Calculated properties

HgLiNaF6 (P312) was studied in PET-MAD-S 1.6 (machine-learned potential), where its bulk modulus equals 33 GPa.

Within DFT (PBEsol), Sb2SeSTe (Cc) is found to have a bulk modulus of 16 GPa.